Calculated properties

| Crystal | Space group | Case | Method | Remark | Result |
|---|---|---|---|---|---|
| gaseous CuCp(NCMe) | - | name: (acetonitrile)(cyclopentadienyl)copper | binary-encounter-Bethe (BEB) theory on G0W0 levels//ωB97X-D3(BJ) | not checked against measurements | total ionisation cross section σ_ion for 50 eV electrons 21.9 Å²; total ionisation cross section σ_ion for 70 eV electrons 23.5 Å²; total ionisation cross section σ_ion for 100 eV electrons 23.4 Å²; total ionisation cross section σ_ion for 200 eV electrons 19.5 Å²; total ionisation cross section σ_ion for 500 eV electrons 12.2 Å²; total ionisation cross section σ_ion for 1000 eV electrons 7.65 Å² |
| amorphous In-Ga oxide (In:Ga = 2:1) | - | In atom (bonded to 5 O and 1 H; to 5 O without the defect; 2.28 Å from the defect) at interstitial H (charge -1; as H on metal; nearest metals In at 1.9 Å, In at 2.0 Å, In at 2.3 Å, Ga at 3.2 Å and In at 3.3 Å) | LAK on r2SCAN geometries | such values missed their lab check, which had only other elements; a learned potential made the glass; usually not the lowest form at this charge | indium-115 quadrupolar coupling C_Q 338 MHz |
| InGaZnO4 in the amorphous state | - | In atom (bonded to 6 O; 2.69 Å from the defect) at interstitial H (charge +1; as a hydroxyl; nearest metals Ga at 2.6 Å, In at 2.7 Å, In at 2.7 Å, Ga at 3.0 Å and Zn at 3.4 Å) | r²SCAN | not checked against measurements; a learned potential made the glass; includes a lasting rearrangement of the glass; without the cell's charged background, about 0.2 eV higher per unit of positive charge; with the core hole its sign may differ | initial-state In 1s core-level shift (CLS) from the mean In binding energy in the defect-free film -0.11 eV; In 1s BE shift (initial state only, same atom, defective minus pristine) 0.04 eV |
| reaction CoCp(CO)2* → Co(CO)2* + (Cp)* on Si-terminated CoSi2(111) precovered with 5.4 CH3 per nm² | - | 1.49 nm² of surface per periodic cell | rev-vdW-DF2 | this method missed its lab check on clean surfaces' barriers; the surface itself rearranges; DFT didn't follow the whole path | transition-state energy relative to the adsorbed reactant 0.30 eV; E_TS relative to the gas-phase reactant -0.90 eV |
| AlN(10-10) terminated by one OH per top Al and one H per top N, after OH→Br substitution of 1.1 per nm² | - | reaction OH(surface) + HBr(g) → Br(surface) + H2O(g), simulation cell with a 0.93 nm² cross-section parallel to the surface | rev-vdW-DF2//r2SCAN+rVV10 | not checked against measurements; the starting surface has a lower form | mean ΔE_rxn from zero up to this coverage -0.15 eV |
| gaseous SnH2(vinyl) | - | name: dihydrido(vinyl)tin | binary-encounter-Bethe (BEB) theory on G0W0 levels//ωB97X-D3(BJ) | this method missed its lab check | maximum total electron ionization cross section σ_max 10.6 Å² |
| [TeO2F2]2- (solvent: water) | - | disphenoidal, singlet | B3LYP-D4/C-PCM with no outer waters | - | largest harmonic wavenumber 727 cm^-1 |
| Ta substituted for Si at the (211) twin boundary of C11b-type WSi2 | - | Γ = 1/0.85 atoms/nm² | GGA-PBEsol | not checked against measurements | min E_seg vs. substitutional solute in bulk WSi2 (E_seg < 0: segregation favored) -2.99 eV |
| hydroxylated wurtzite ZnO(0001), with 5.6 bridging OH per nm² | - | surface Zn atom (bonded to 4 O, and to Cl of the adsorbate; 1.2 Å below the adsorbate-free surface's top heavy atom; one of 2 alike) beside reacted Cl2 (split into Cl (on Zn) and Cl (on O and Zn)), coverage 0.92 per nm² | r2SCAN on r2SCAN+rVV10 geometries | the slab has an unscreened polarization field; other products may be lower | Bader atomic charge q(Zn) in the electronic ground state 1.30 e; Bader atomic charge q(Zn) in the core-hole final state, hole charge counted 1.87 e; difference between the highest and lowest initial-state Zn 2p3/2 shifts of like atoms 0.08 eV |
| orthorhombic IrSi | Pnma, orthorhombic | La_Ir | optB86b-vdW on r2SCAN geometries | not checked against measurements | heat of solution of lanthanum (references: bulk La and bulk Ir) 2.52 eV |
| cubic TiN | Fm-3m, cubic | cleavage along a (100) plane doped with Fe at Ti sites, areal density of Fe 2.79 per nm² (1 every 4 planar primitive cells), neutral cell, cut across a 2.12 Å interlayer gap, mixed Ti/N termination on each face | r2SCAN+rVV10 on r2SCAN geometries | not checked against measurements | relaxed ΔW_sep per Fe atom (bulk-to-surface E_seg, negative if embrittling) -0.21 eV; relative change in relaxed cleavage energy compared with the pristine crystal -2.7 %; relaxed work of separation W_sep (both surfaces combined) 3.48 J m-2 |
| excess oxygen atom in a-W39Si23N38 | - | mean of the supercells, without zero-point correction | PBEsol on rescaled r2SCAN geometries | not checked against measurements; a most stable site has a host atom moved to another place, and a lower one may have been missed; a site's energy may be too low, if the glass itself settled; a cell of the glass isn't fully settled; a learned potential made the glass | ΔE_sol per atom from triplet O2(g) at the lowest-energy site -3.73 eV |
| clean (110)-oriented In0.5Ga0.5As surface | - | surface Ga atom (bonded to 3 As, and to O of the adsorbate; 0.5 Å below the adsorbate-free surface's top heavy atom) beside intact adsorbed O3, surface coverage 0.69 nm⁻² | r2SCAN on r2SCAN+rVV10 geometries | the alloy is an ordered stand-in; at best metastable, as a reacted form is lower | Bader atomic charge q(Ga) in the electronic ground state 0.97 e; Bader atomic charge q(Ga) in the core-hole final state, hole charge counted 0.95 e |
| bare Ge(100), with buckled dimers (p(2×2)) | - | Mo atom (bonded to O and 4 Cl) of intact adsorbed MoOCl4, coverage 0.78 per nm² | r2SCAN+rVV10 | at best metastable, as a reacted form is lower | r(Mo-O) 1.63 angstrom; min. Mo-Cl bond distance 2.40 angstrom; longest Mo–Cl bond 2.50 angstrom; vertical offset Δz from the highest non-H atom of the pre-adsorption surface 1.9 angstrom |
| amorphous InGaZnO_x (In/Ga/Zn molar ratio 3/1/1) | - | O atom (bonded to 3 In; 2.78 Å from the defect) at interstitial H (charge -1; as a hydroxyl; nearest metals Ga at 2.5 Å, In at 2.6 Å, In at 2.6 Å, Ga at 2.6 Å and In at 3.1 Å) | r²SCAN | such values missed their lab check; a learned potential made the glass; metals trap two of the electrons, and in HSE06 such forms are almost never as stable as charge +1 | ¹⁷O NMR quadrupolar coupling parameter C_Q 3.67 MHz; quadrupolar asymmetry parameter η_Q 0.76 |
| substitutional N on an O site near the amorphous HfO2/amorphous InGaZn4O7 interface | - | z = 1.7 Å into a-HfO2 (z = 0 at interface 2), bonding neighbors: 3 Hf | r²SCAN | one site in one model; a metastable level in HSE06; includes a wider rearrangement of the stack; not converged with the cell's size; its depth differs with its charge; the same calculation in HSE06 missed its lab check | Fermi level above the amorphous InGaZn4O7 VBM at which charge states +3 and +2 have equal formation energy 0.97 eV; Fermi level above the amorphous InGaZn4O7 VBM at which charge states +2 and +1 have equal formation energy 0.86 eV |
| reaction Rh(MeCp)(chd)* → Rh(cyclo[C(CH2)CHCHCHCH])(chd)* + H* on Rh(111) precovered with 5.7 NH per nm² | - | 1.57 nm² cell, chd: 1,3-cyclohexadiene | RPBE//rev-vdW-DF2 | the barrier may be far too high, as the path may not begin at the reactant's lowest pose; any barrier to entering the layer is left out | E_TS relative to the gas-phase reactant 2.33 eV |
| hydroxylated m-ZrO2(-111) slab with 4.5 bridge-bonded OH per nm² of surface | - | C atom (bonded to 3 H and Al; C-Al 1.97 Å) of intact adsorbed AlMe2Cl, surface coverage 0.75 nm⁻² | PBEsol ΔSCF on r2SCAN+rVV10 geometries | not checked against measurements; partly dissociated, with a bond stretched by over 18%; a bond of the surface opens | C 1s core-level shift with respect to C bound to 3 H and Al in gaseous dimethylaluminum chloride -2.10 eV |
| CH3CHNCH3 adsorbed on the Al/Cu-terminated (001) surface of η2-CuAl, indexed with b < c < a | - | - | rev-vdW-DF2 | this method missed its lab check | energy of adsorption (negative = exothermic) -1.81 eV; formation energy referenced to gas-phase CH4, NH3 and H2 1.65 eV |
| θ-Al2O3 | - | vacancy-assisted diffusion of substitutional Y on Al sites, path: the lowest for long-range travel along one line, charge -3 | r²SCAN | a rival form or path lies close; not checked against measurements | migration volume (positive if pressure raises the barrier) 2.7 Å3; biaxial strain sensitivity of the activation energy for migration, (001) plane, tension positive -44 meV/%; strain sensitivity of the diffusion (migration) barrier, ∂E_m/∂ε, uniaxial stress along [100], tension positive 246 meV/% |
| cubic Ta | Im-3m, cubic | N_i, in 1 bar NH3 + 1 bar H2, provided no compound precipitates | r²SCAN | this method missed its lab check on heats of solution; beyond the dilute limit, so only a formal value | base-10 logarithm of the solid solubility of nitrogen at 100 °C in atoms per matrix atom 32.3; base-10 logarithm of the solid solubility of nitrogen at 400 °C in atoms per matrix atom 18.7; base-10 logarithm of the solid solubility of nitrogen at 800 °C in atoms per matrix atom 12.5 |
| Si2N2O | Cmc21 | Al on Si's site next to O on N's site, charge +1, spin 1/2, about C1 symmetry, nucleus: O with 2 Si at 1.73 Å and 1 Al at 1.85 Å, part of the defect, 2.89 Å from the atom with the most spin | HSE | - | isotropic part of the ¹⁷O hyperfine tensor 1.22 MHz; ¹⁷O anisotropic hfi parameter (A∥ − a)/2 -0.21 MHz; ¹⁷O NQCC 5.23 MHz; electric field gradient asymmetry parameter 0.65; net spin within the atom's Voronoi cell -0.002 electrons; p-projected spin magnetization within the atom's PAW sphere -0.001 electrons |
| amorphous InGaZnO_x (In/Ga/Zn molar ratio 1/1/4) | - | Zn atom (bonded to 4 O; 2.30 Å from the defect) at an O vacancy holding one H (charge -1; as H on metal; the missing O was bonded to 1 In and 2 Zn; nearest metals Zn at 1.6 Å, Zn at 1.8 Å, In at 1.8 Å, Zn at 2.8 Å and In at 2.9 Å) | r²SCAN | not checked against measurements; a learned potential made the glass; metals trap two of the electrons, and in HSE06 such forms are almost never as stable as charge +1; without the cell's charged background, about 0.2 eV higher per unit of positive charge; with the core hole its sign may differ | initial-state Zn 1s core-level shift (CLS) from the mean Zn binding energy in the defect-free film -0.10 eV; Zn 1s BE shift (initial state only, same atom, defective minus pristine) -0.17 eV |
| reaction Al(C2H5)2(Cp)* → Al(C2H5)2* + (Cp)* on Al-terminated Ni2Al3(10-11) | - | - | rev-vdW-DF2 | the barrier may be too low, as DFT didn't follow the whole path | d_TS(Al-C), breaking bond 2.74 angstrom; magnitude of the imaginary vibrational wavenumber at the saddle point, slab kept rigid 63 cm^-1; net charge on the adsorbate at the saddle point (Bader partitioning) -1.81 e; ZPE correction to E_a,fwd 0.01 eV |
| SiBr2I2 on the Si-terminated ZrSi2(021) surface (axes c < a < b) | - | - | rev-vdW-DF2 | some starts fell apart, so it may be short-lived | ΔZPE_ads 0 eV; adsorbate net charge from Bader charge analysis -0.28 e; work function change upon adsorption at one adsorbate per 0.92 nm² 0.10 eV; maximum harmonic vibrational wavenumber of the adsorbate 421 cm^-1 |
| Ni_4 cluster on the clean RuO2(110) surface | - | best structure from the search, no reaction with the substrate | RPBE | the same calculation in r2SCAN+rVV10 missed its lab check; the slab's magnetism may be an artefact | cluster binding energy per atom vs. separated adatoms on the surface (positive = bound) 0.56 eV; E_f/atom, referenced to the bulk metal 0.95 eV; E_bind per atom, free-atom reference (positive = stable) 3.19 eV |
| amorphous ternary oxide containing gallium and zinc in a mole ratio of 1 to 2 | - | O atom (bonded to 4 Zn; 3.76 Å from the defect) at an O vacancy holding one H (charge +1; as H on metal; the missing O was bonded to 1 Ga and 2 Zn; nearest metals Ga at 1.8 Å, Zn at 1.9 Å, Zn at 2.4 Å, Zn at 3.3 Å and Zn at 3.4 Å) | LAK on r2SCAN geometries | such values missed their lab check; a learned potential made the glass | ¹⁷O NMR quadrupolar coupling parameter C_Q 4.04 MHz |
| zircon-type HfSiO4 | - | F_O-P_Si associate, most stable configuration of each charge state | HSE | not checked against measurements | thermodynamic transition level ε(0/-4) relative to the valence band maximum at a hydrostatic volumetric strain of -1.5% 6.325 eV; thermodynamic transition level ε(0/-4) relative to the valence band maximum at a hydrostatic volumetric strain of +1.5% 6.161 eV; defect level E(0/-4) − E_v, (001) biaxial strain of -2% 6.345 eV; defect level E(0/-4) − E_v, (001) biaxial strain of +2% 6.102 eV; defect level E(0/-4) − E_v in the most stable orientation, uniaxially stressed along [100] to -1% strain 6.266 eV; defect level E(0/-4) − E_v in the most stable orientation, uniaxially stressed along [100] to +1% strain 6.211 eV |
| HfZrO4 | Pc | N on O's site next to Ta on Hf's site, polar orthorhombic phase, Hf and Zr in alternate (001) planes, charge +1, spin 1/2, on the O site with 2 Hf and 1 Zr at a mean 2.11 Å, about C1 symmetry, nucleus: Ta with 1 N at 2.00 Å and 6 O at 2.01 to 2.17 Å, part of the defect, 2.0 Å from the atom with the most spin | PBEsol on HSE06 geometries | this charge is never the stable one | net spin within the atom's Voronoi cell -0.008 electrons |
| pristine W(100) | - | one impact of a neutral 25 eV He atom, normal incidence, impact parameters 1.86 and 1.99 Å to two top-layer W atoms, slab at 0 K, depth measured from the topmost host atom, positive inward | r2SCAN molecular dynamics | one trajectory, not a mean | distance from the projectile to the nearest atom at 456.3 fs 1.64 angstrom |
| hexagonal La2O3, clean (0001) surface | - | etch step *OH + *OH → *O + H2O(g) (H2O forming from OH and a neighbouring OH; once the site has reacted with 2 HF), computational cell spanning 1.20 nm² in the surface plane | r2SCAN+rVV10 | not checked against measurements; a higher saddle may lie on the way; other bonds change too; the initial surface may have a lower form; the saddle covers only a later part of the step | ΔE‡ 0.78 eV; largest forward energy span between any two states of the reaction profile, including desorption 1.32 eV |
| bare anatase TiO2(101) | - | reaction Zr(NMe2)4 → Zr(NMe2)3* + NMe2* (dissociative adsorption), calculated in a cell of 1.16 square nanometers | r2SCAN+rVV10 | this method missed its lab check on barriers; a higher saddle may lie on the way; crowded by its periodic images; the saddle covers only a later part of the step | activation energy from the adsorbed state 0.74 eV; TS energy relative to isolated reactants -3.06 eV; effective activation barrier E_eff (maximum height of any state above any preceding state) 0.74 eV |